Simulation summary

* monoclinic hafnium dioxide, H–Mg complex (Hᵢ–Mg_Hf), charge -1, C1 symmetry, local vibrational mode: the 3rd highest of 3, a bend or wag of H across its bond to O: r²SCAN (remark: its lab check passed, but had no case like this; may lie within the host's longitudinal optical band) harmonic wavenumber 836 cm-1, harmonic wavenumber (¹⁸O in place of ¹⁶O at a nearby O) 829 cm-1
* 4H-carborundum, B interstitial defect, 4H polytype, charge +3, C3v symmetry, local vibrational mode: the 2nd highest of 2, 2-fold degenerate, in a phonon gap: r²SCAN (remark: its lab check passed, but had no case like this) harmonic wavenumber 646 cm-1, harmonic wavenumber (from the fewer displacements used to compare functionals) 649 cm-1, harmonic wavenumber (¹⁰B in place of ¹¹B at the defect's B) 654 cm-1
* elemental silicon, N–Au complex (N_Si–Au_Si), charge +1, Cs symmetry, local vibrational mode: the 2nd highest of 2: PBEsol at r²SCAN's lattice harmonic wavenumber (64-site cell, one k-point) 628 cm-1
* GaN(101̄0) with NH₂ and H coadsorbed one per site on all first-layer Ga and N atoms respectively, band of the rock of NH2 bonded to Ga (mixed with the wag of NH2 bonded to Ga; 6 modes per cell), cell area 1.0 nm²: rev-vdW-DF2 harmonic wavenumber (intensity-weighted mean) 843 cm-1
* hydroxyl-terminated α-Al₂O₃(0001) (15.3 μ-OH/nm²), band of the C-C stretch of CH bonded to two C (mixed with the antisymmetric deformation of CH3 bonded to C; the lower in wavenumber of 2 such; one mode per cell) at the reacting site after the step O-H* + Hf(MeCp)2Me(OMe) → O-Hf(MeCp)2(OMe)* + CH4, cell area 1.4 nm²: r²SCAN+rVV10 (remark: such values missed their lab check in r2SCAN+rVV10; the product may have lower forms) harmonic wavenumber 1453 cm-1
* hydroxylated α-cristobalite SiO₂(101) (single silanols, 4.9 OH/nm²), band of the Si-O stretch of OH bonded to Si (mixed with the motion of the slab's own bonds; the lower in wavenumber of 2 such; one mode per cell) at the reacting site after the step O-H* + Mo(NtBu)2(NMe2)2 → O-Mo(NtBu)2(NMe2)* + HNMe2, cell area 1.6 nm²: rev-vdW-DF2 (remark: such values missed their lab check in r2SCAN+rVV10; the product may have lower forms) harmonic wavenumber 876 cm-1
* monoclinic indium gallium zinc oxide (space group P2/m), substitutional Al on the Zn site, Ga and Zn ordered in rows, charge +1, Cs symmetry, local vibrational mode: the highest of 2: PBEsol at r²SCAN's lattice (remark: its lab check passed, but had no case like this; may lie within the host's longitudinal optical band) harmonic wavenumber 702 cm-1
* β-Si₃N₄(0001) surface terminated with 6.0 NH₂ and 6.0 NH per nm², band of the wag of NH2 bonded to two Si (one mode per cell) at the reacting site before the step N-MoF5* + NH3 → N-MoF4(NH2)* + HF (earlier: MoF6 binds at N-H and loses F as HF; one surface proton had also moved), cell area 1.5 nm²: r²SCAN+rVV10 (remark: such values missed their lab check in r2SCAN+rVV10) harmonic wavenumber 1259 cm-1, harmonic wavenumber with D in place of H 972 cm-1
* hafnon (hafnium orthosilicate), P–N complex (P_Si–N_O), charge -2, Cs symmetry, local vibrational mode: the 3rd highest of 3, in a phonon gap: RPBE at r²SCAN's lattice (remark: its lab check passed, but had no case like this) harmonic wavenumber 772 cm-1
* AlN(0001), with OH on three in four of the top Al atoms and H2O on the rest, band of the wag of OH2 bonded to Al (the lower in wavenumber of 2 such; one mode per cell), 1.0 nm² cell: GGA-PBEsol (remark: the slab has an unscreened polarization field) harmonic wavenumber 1025 cm-1
* fully passivated Ge(100)-2×1 with one OH on each dimer atom along one side of the row and one H on each along the other, band of the symmetric C-H stretch of CH3 bonded to C (3 modes per cell) at the reacting site after the step O-H* + Hf(NEtMe)4 → O-Hf(NEtMe)3* + HNEtMe, cell area 1.3 nm²: GGA-PBEsol (remark: the product may have lower forms) harmonic wavenumber (intensity-weighted mean) 2941 cm-1
* magnesia, H–H complex (Hᵢ–Hᵢ), charge 0, C3v symmetry, local vibrational mode: the 2nd highest of 4, a hindered rotation of H2, far from harmonic, 2-fold degenerate: PBEsol at r²SCAN's lattice (remark: the structure may be metastable in r2SCAN; the structure changed as it relaxed) harmonic wavenumber (78-site cell, one k-point) 1605 cm-1